First-principles data

| Formula | Symmetry | Case | Method | Remark | Result |
|---|---|---|---|---|---|
| HfTi2NbN4 | P3m1 | Bi substituting for Ti (site 1 of 2), 1 in 8 | DFT (PBEsol) | - | density of electronic states g(E) within roughly 0.4 eV on either side of the Fermi level 0.402 states/eV per atom |
| Si₃C₂Ge | Imm2 | N_{C}, with 10% nitrogen | DFT (PBEsol) | - | density of electronic states g(E) within roughly 0.4 eV on either side of the Fermi level 0.103 states/eV per atom |
| rock-salt SnAs | Fm-3m | neutral Sn vacancy, 32-atom cell | PBE+D3(BJ) | - | density of electronic states g(E) within roughly 0.4 eV on either side of the Fermi level 0.412 states/eV per atom |
| Ti2TaWN4 | P3m1 | B substituting for N (next to 3 Ti and 3 W), 1 in 16 | DFT (PBEsol) | - | density of electronic states g(E) within roughly 0.4 eV on either side of the Fermi level 0.436 states/eV per atom |
| nickel monoaluminide | P4/mmm | Fe_{Ni}, -1% equibiaxial strain parallel to (001), Fe doping level 6.25% | optB88-vdW | - | density of electronic states g(E) within roughly 0.4 eV on either side of the Fermi level 0.459 states/eV per atom |
| Ni₂Fe₃ | P4/mmm | Pt_{Ni} (site 2 of 2), with 25% platinum | DFT (PBE) | - | density of electronic states g(E) within roughly 0.4 eV on either side of the Fermi level 0.854 states/eV per atom; DOS spin polarization near EF -51.78 %; M_tot per cell 18.24 Bohr magnetons; largest atomic spin magnetic moment 2.718 Bohr magnetons |
| Ta3Sn | Pm-3n | - | DFT (LDA) | doubtful: the average over energy may be far from the value at the Fermi level itself, and can even change the other way | density of electronic states g(E) within roughly 0.4 eV on either side of the Fermi level 0.917 states/eV per atom |
| TiZrHfN₃ | C2 | - | DFT (PBEsol) | - | density of electronic states g(E) within roughly 0.4 eV on either side of the Fermi level 0.391 states/eV per atom |
| Zr₂Hf₂C₃N | R3m | - | DFT (r2SCAN) | - | density of electronic states g(E) within roughly 0.4 eV on either side of the Fermi level 0.145 states/eV per atom |
| Mo₂TaN₃ | Pmm2 | - | SCAN | - | density of electronic states g(E) within roughly 0.4 eV on either side of the Fermi level 0.407 states/eV per atom |
| Ti₂Zr₂HfN₅ | Immm | - | r2SCAN+rVV10 | - | density of electronic states g(E) within roughly 0.4 eV on either side of the Fermi level 0.386 states/eV per atom |
| PbInPt₅ | P4/mmm | neutral V_{Pb}, supercell size: 28 atoms | DFT (r2SCAN) | doubtful | density of electronic states g(E) within roughly 0.4 eV on either side of the Fermi level 0.636 states/eV per atom |